DFT results

Calculations on SrBaRu2O6 (P4/mmm) with DFT-PBEsol yield a spin polarization near the Fermi level of 5.54 %.
With DFT-PBEsol, we obtain for VAlO3 (R32) a spin polarization near the Fermi level of 99.99 % and a largest atomic spin magnetic moment of 1.824 μB.
Calculations on Co4FePt3 (No. 139) (+1% biaxial strain in the (001) plane) with DFT-PBE (remark: doubtful) yield a spin polarization near the Fermi level of -72.18 % and a strain energy of 2.188 meV per atom.
Calculations on ordered Co2Si0.75Ge0.25 (No. 6) (-2% uniaxial strain along [010]) with DFT-PBEsol yield a spin polarization near the Fermi level of -5.29 %, a largest atomic spin magnetic moment of 0.291 μB, a strain energy of 4.030 meV per atom and an axial stress under uniaxial loading (tensile positive) of -5.939 GPa.